## YSc2N3 (P-3m1)
PET-MAD-S 1.6 (machine-learned potential) results
stiffness matrix element C44: 147.1 GPa
νH: 0.172
aggregate compressional wave velocity VP: 8.586 km s⁻¹
transverse acoustic velocity vT in polycrystalline form: 5.406 km s⁻¹
θD from the mean sound velocity: 765.5 K

## hexagonal ThIrCd (P-62m)
MACE-MPA-0 (machine-learned potential) results
stiffness matrix element C44: 41.90 GPa
νH: 0.384
aggregate compressional wave velocity VP: 3.416 km s⁻¹
transverse acoustic velocity vT in polycrystalline form: 1.484 km s⁻¹
θD from the mean sound velocity: 176.6 K

## trigonal ordered In0.5Ga0.5Sb (P3m1)
LDA results
remark: doubtful
stiffness matrix element C44: 17.60 GPa
νH: 0.324
empirical Vickers hardness estimate: 2.989 GPa
aggregate compressional wave velocity VP: 3.630 km s⁻¹
transverse acoustic velocity vT in polycrystalline form: 1.852 km s⁻¹
θD from the mean sound velocity: 197.1 K

## hexagonal-diamond Ge (P63/mmc), lonsdaleite-type starting structure
GFN1-xTB (tight binding) results
stiffness matrix element C44: 26.84 GPa
relative energy E_rel (reference: P63/mmc structure): 1.64 meV atom⁻¹
νH: 0.309
empirical Vickers hardness estimate: 4.604 GPa
aggregate compressional wave velocity VP: 4.723 km s⁻¹
transverse acoustic velocity vT in polycrystalline form: 2.481 km s⁻¹
measured: Ge (Fd-3m): Poisson's ratio 0.27 (298 K), microindentation hardness 7.644 GPa, longitudinal speed of sound 5.32 km/s, transverse speed of sound 3.26 km/s

## hexagonal LuW6Sn6 (P6/mmm)
PET-OMat-S (machine-learned potential) results
stiffness matrix element C44: 49.06 GPa

## tetragonal CoPt2Si6 (I4/mmm)
PET-OMat-S (machine-learned potential) results
stiffness matrix element C44: 14.62 GPa

## LaH2F (P6/mmm)
SevenNet-0 (machine-learned potential) results
stiffness matrix element C44: 4.88 GPa

## tetragonal TiMoIr3Co3 (P-4m2)
MACE-MPA-0 (machine-learned potential) results
stiffness matrix element C44: 166.2 GPa
νH: 0.276
aggregate compressional wave velocity VP: 5.726 km s⁻¹
transverse acoustic velocity vT in polycrystalline form: 3.187 km s⁻¹
θD from the mean sound velocity: 445.9 K